DFT results

r²SCAN+rVV10 run on Ge(111) with a single hydrogen atom chemisorbed on each first-layer germanium atom, etch step (*Ge)GeHCl2 → *GeH + GeCl2(g) (GeCl2 leaving), lateral cell size: 1.25 nm² finished: length of the new Ge-H bond in the product = 1.54 Å